Simulation summary

According to B3LYP-D3(BJ) energies with OrbMol vibrations in transition-state theory, B(CF<sub>3</sub>)Cl<sub>2</sub> at T = 100 °C has a decimal logarithm of the selectivity in favour of oxide of -6.65.